HSE predicts that MgLa2SiO6 (space group I4/m) has a volume per atom of 11.0 Å^3/atom. HSE predicts that scandium aluminum nitride (Sc₂AlN₃) (space group Immm) (-1.5% strain along the [001] axis, no transverse cell relaxation) has a computed bandgap energy of 1.57 eV. r²SCAN predicts that Ag5Sn (space group R32) (+3.6% biaxial strain in the (10-10) plane) has a c-axis lattice parameter of 14.99 Å, a mass per unit volume of 9.629 g/cc, an average nearest-neighbor distance ⟨d_NN⟩ of 2.852 Å, a shortest Ag–neighbor distance in the first coordination shell of 2.847 Å, a d_max from Ag to its first coordination shell of 3.052 Å and a strain perpendicular to the (10-10) plane of -3.343 %. GGA-PBEsol predicts that YCu2GeAs (space group I4mm) (on the lattice of YRu2GeAs) has a lowest ω_opt(Γ) (< 0 if imaginary) of -86.45 cm⁻¹. mBJ gives rubidium bismuth telluride (RbBiTe₂) (space group R-3m) a computed bandgap energy of 1.50 eV. GGA-PBEsol gives Li₃Nb₃FeOs₂Sn₃ (space group Imm2) a volume per atom of 15.1 Å^3/atom. SCAN0 gives Mo3S3Se2Te (space group Cm) (+1.5% biaxial strain in the (001) plane) a computed min. direct gap of 2.523 eV. GW (G0W0 from r2SCAN) gives Au2ZnSiSe4 (space group I-4) a computed min. direct gap of 0.698 eV.